An O atom (bonded to 2 In and 1 Zn at 1.96 to 2.14 Å) in In-Zn-O in the amorphous phase (In:Zn at. ratio 1:5) (undefected host, quenched structure no. 3) was studied in r2SCAN with semicore states (remark: such values missed their lab check; a learned potential made the glass), where its ¹⁷O QCC (C_Q) equals 5.37 MHz.